1. Pd2 Y1 Zn1 [R-3m]: PET-OMAD-S (machine-learned potential) shear modulus (Hill average) 34.93 GPa, Young's modulus (Hill average) 93.32 GPa, energy relative to the Pmma structure -71.34 meV/atom, Poisson's ratio (Hill average) 0.336, longitudinal speed of sound in a polycrystal 4.084 km/s, transverse speed of sound in a polycrystal 2.031 km/s